Calculated properties

| formula | system | theory | remark | result |
|---|---|---|---|---|
| Cu_6 cluster supported on a WSe2 monolayer | lowest total energy among the structures sampled, no cluster-surface reaction | r2SCAN+rVV10 | this method missed its lab check | per-atom dissociation energy of the supported cluster into isolated adatoms 1.23 eV; ΔE for detaching one adatom to infinite separation on the surface 2.07 eV; E/atom above the bulk metal 1.59 eV; energy released per atom on forming the adsorbed cluster from free gas-phase atoms (positive if exothermic) 2.55 eV; E_frag (4 + 2 atoms, fragments adsorbed) 2.63 eV; E_frag (3 + 3 atoms, fragments adsorbed) 3.02 eV |
| supported Pd_5 cluster on bare GaN(10-10) | lowest total energy among the structures sampled, no cluster-surface reaction | r2SCAN+rVV10 | this method missed its lab check | per-atom dissociation energy of the supported cluster into isolated adatoms 0.55 eV; ΔE for detaching one adatom to infinite separation on the surface 1.04 eV; energy released per atom on forming the adsorbed cluster from free gas-phase atoms (positive if exothermic) 3.50 eV; E_frag (3 + 2 atoms, fragments adsorbed) 1.36 eV |